Simulation summary

compound  symmetry  system  functional  remark  result
HZO  Pc  pair made of a silicon-on-hafnium substitution and a gallium-on-hafnium substitution, polar orthorhombic phase, Hf and Zr in alternate (001) planes, charge 0, spin 1/2, about C1 symmetry, nucleus: Zr with 7 O at 2.04 to 2.33 Å, 3.45 Å from the atom with the most spin  HSE06  a lower, rearranged state exists; the sign means little, as η is near 1  ⁹¹Zr nuclear quadrupole coupling constant (NQCC) -31.2 MHz; quadrupolar asymmetry parameter ηQ 0.92
monoclinic ZrO2  P21/c  Tc on Zr's site, charge 0, spin 3/2, about C1 symmetry, nucleus: Zr with 7 O at 2.06 to 2.29 Å, 3.36 Å from the atom with the most spin  PBEsol on HSE06 geometries  not checked against measurements  ⁹¹Zr nuclear quadrupole coupling constant (NQCC) -27.2 MHz